Simulation summary

Ti2IrCuGe2 in I-42d, wavelength: 193 by HSE06 -> refractive index at 193 nm on HSE06's bands 1.95, birefringence at 193 nm on HSE06's bands 0.075